Calculated properties

PBEsol predicts that a neutral platinum-on-gallium antisite defect (Pt_Ga) in Rh6PtGa (space group C2/m) (relative to the pure elements, supercell of 32 atoms) has a defect formation energy of 1.08 eV. HSE06+D3 gives AuHS (space group Aem2) a length of lattice vector a of 4.838 angstrom, a cell parameter along the b axis of 7.199 angstrom, a c-axis lattice parameter of 6.395 angstrom, a theoretical density of 6.860 g/cm^3, an average distance from each atom to its closest neighbor of 1.667 angstrom and an average layer spacing d_avg of 4.838 angstrom. PBEsol+D3(BJ) predicts that neutral interstitial fluorine (F_i) in RbPb2Br5 (space group I4/mcm) (relative to the pure elements, supercell of 32 atoms) (remark: doubtful: it includes the strain energy of another functional's geometry) has a defect formation energy of -1.00 eV. mBEEF predicts that a neutral Si vacancy (7-fold site) in Ti2Si3 (space group P63/mmc) (40-atom cell) has a D(E) averaged from about 0.4 eV below to about 0.4 eV above E_F of 0.527 states/eV per atom. HSE06 gives a neutral Te interstitial in Cd5Zn3Se6Te2 (space group R3m) (48-atom cell) a largest host-atom relaxation distance of 1.846 angstrom. MS-PBEl gives a substitutional gallium impurity at the palladium site (Ga_Pd) in 1T-palladium ditelluride (1/9 substitution) (remark: doubtful: it includes the strain energy of another functional's geometry) an energy of substitution of 0.93 eV. PBEsol predicts that Cs2InCrI6 (110) (space group Fm-3m) (12.5 Å thick film) (remark: not the ground state) has a magnetic moment per atom of 0.30 μB/atom. r²SCAN+D3(BJ) gives Ta2NbW3 (010) (space group Cmmm) (20.4 Å thick film) a work function of 4.77 eV.